First-principles data

We ran r2SCAN molecular dynamics on the recoil ejection of Hf from the surface of hydroxylated monoclinic HfO2(001), with 7.6 bridging OH per nm², then modified (OH replaced by F: 5.7 per nm²) (kick along the outward normal to the Hf atom, which has 4 Hf-O and 2 Hf-F bonds to the surface and lies 1.16 Å below the highest atom, 1.06 nm² cell at 0 K) (remark: not checked against measurements) and found that its estimated kinetic energy of outward center-of-mass motion of escaped HfF₂O for a recoil of 35.86 eV is 18.62 eV.
We ran harmonic transition-state theory on optB88-vdW//rev-vdW-DF2 on Rh(acac)(CO)₂* → Rh(CO)₂* + acac* on Rh(111) with 7.6 CO nm⁻² preadsorbed (1.57 nm² cell, acac: acetylacetonate) (remark: the same calculation in rev-vdW-DF2 missed its lab check on clean surfaces' barriers; the barrier may be far too high, as the path may not begin at the reactant's lowest pose; the barrier may be far too high, as the top wasn't joined to the reactant; no saddle, as the path falls straight to the products; may be too fast, as any rise to the separated fragments isn't counted) and found that its log10 of the rate constant of the forward reaction in s⁻¹ at 200 °C is -3.6, its log10 of the rate constant of the forward reaction in s⁻¹ at 300 °C is -1.0, its log10 of the rate constant of the forward reaction in s⁻¹ at 400 °C is 0.9 and its log10(reaction probability per collision from the gas) at 300 °C, site blocking by the layer ignored is 0.0.